Computed values

Q: What does r2SCAN give for the Si(111)/YIn interface?
A: The γ_int is 0.31 J/m2.